Crystal  Space group  Functional  ω_LO,max [cm^-1]
Ba1 Ca1 N4 Ti2  P4mm  DFT (r2SCAN)  862
C1 N1 Na1 O1  R3m  DFT (r2SCAN)  2342
In1 S2 Tl1  R3̄m  DFT (r2SCAN)  285
Mg1 O6 V1 Y2  P2₁/c  r2SCAN+U and HSE06  752
olivine Fe₂GeS₄  -  r2SCAN and HSE06  430
Ni1 Sn1 Th1  F4̄3m  DFT (r2SCAN)  160
Fe5O7  Cm  PBEsol+U  654
CaZnTi2O6  C2/c  DFT (r2SCAN)  891
Mo3 O14 P2 Sr1  P2₁/m  r2SCAN+U and HSE06  1219
double perovskite La₂NiPtO₆  -  r2SCAN+U and HSE06  653
B1 I1 N2 Sr2  P2₁/m  DFT (r2SCAN)  1773
Ag(NO3)2  P21/c  r2SCAN+rVV10 and HSE06  1529
BaCu(SeO3)2  Pmn21  r2SCAN and HSE06  849
As4 Cs1 F13  I4̄  DFT (r2SCAN)  688
As1 Ca2 P1 Zn1  Cmc2₁  DFT (r2SCAN)  331
alluaudite NaMnFe₂(PO₄)₃  -  r2SCAN+U and HSE06  1182